Computed values

crystal; space group; system; theory; density of states within about 0.4 eV of the Fermi level [states/eV per atom]
SrAg₂GaSn; Imm2; neutral antisite silver on the gallium sublattice, 25-atom cell; r2SCAN+SOC; 0.387